* Ta/Ir(111) (single adatom, B step, triangular microfacet): transition-state theory on RPBE with r2SCAN+rVV10's prefactor (remark: the same calculation in r2SCAN+rVV10 missed its lab check on barriers) rate constant k(25 °C) per path for hops along the step's lower edge 0.094 s⁻¹, rate constant k(100 °C) per path for hops along the step's lower edge 42 s⁻¹, rate constant k(250 °C) per path for hops along the step's lower edge 44000 s⁻¹, rate constant k(400 °C) per path for hops along the step's lower edge 2.1e+06 s⁻¹